{"formula": "fcc platinum", "case": "(110) biaxial strain, ε = +1%", "xc": "DFT (r2SCAN)", "intrinsic resistivity at 300 K [micro-ohm cm]": 10.6, "expt.": "unstrained Pt (Fm-3m): resistivity 9.81 μΩ cm (bulk)"}
{"formula": "Au5Ag", "sg": "P4/mmm, tetragonal", "xc": "DFT (r2SCAN)", "intrinsic resistivity at 300 K [micro-ohm cm]": 3.2}
{"formula": "ZnCuAl", "sg": "Ama2, orthorhombic", "xc": "DFT (r2SCAN)", "intrinsic resistivity at 300 K [micro-ohm cm]": 9.8}
{"formula": "WRh3", "sg": "P63/mmc, hexagonal", "xc": "DFT (PBEsol)", "intrinsic resistivity at 300 K [micro-ohm cm]": 19.2}
{"formula": "V2ZnCu", "sg": "P4mm, tetragonal", "case": "at the lattice parameters of V2AuCu", "xc": "DFT (PBEsol)", "intrinsic resistivity at 300 K [micro-ohm cm]": 40.9}
{"formula": "Ta3Rh", "sg": "Pm-3n, cubic", "xc": "DFT (PBEsol)", "intrinsic resistivity at 300 K [micro-ohm cm]": 26.0}
{"formula": "TiWGe", "sg": "I4mm", "xc": "DFT (PBEsol)", "intrinsic resistivity at 300 K [micro-ohm cm]": 41.7}
{"formula": "ZrTaAlC", "sg": "P-6m2, hexagonal", "xc": "DFT (r2SCAN)", "intrinsic resistivity at 300 K [micro-ohm cm]": 39.5}
{"formula": "Ta4AlSi", "sg": "I422", "xc": "DFT (r2SCAN)", "intrinsic resistivity at 300 K [micro-ohm cm]": 43.2}
{"formula": "ZrNiSi2", "sg": "P4/nmm, tetragonal", "case": "at the lattice parameters of TiNiSi2", "xc": "DFT (r2SCAN)", "intrinsic resistivity at 300 K [micro-ohm cm]": 17.0}
{"formula": "CaPdAlSi2", "sg": "I-4m2", "xc": "DFT (r2SCAN)", "intrinsic resistivity at 300 K [micro-ohm cm]": 14.3}
{"formula": "YCuZn", "sg": "Cmcm, orthorhombic", "xc": "DFT (PBEsol)", "intrinsic resistivity at 300 K [micro-ohm cm]": 23.7}
{"formula": "dititanium carbide (Ti2C)", "sg": "P-3m1, trigonal", "xc": "DFT (PBEsol)", "intrinsic resistivity at 300 K [micro-ohm cm]": 21.7}
{"formula": "MgNb2Si2", "sg": "P4/mbm, tetragonal", "case": "at the lattice parameters of MgMo2Si2", "xc": "DFT (PBEsol)", "intrinsic resistivity at 300 K [micro-ohm cm]": 27.8}
{"formula": "W4Nb2C3Si3", "sg": "P3m1", "xc": "DFT (PBEsol)", "intrinsic resistivity at 300 K [micro-ohm cm]": 95.8}
{"formula": "PtAu2In", "sg": "P4/mmm, tetragonal", "xc": "DFT (PBEsol)", "remark": "doubtful", "intrinsic resistivity at 300 K [micro-ohm cm]": 17.8}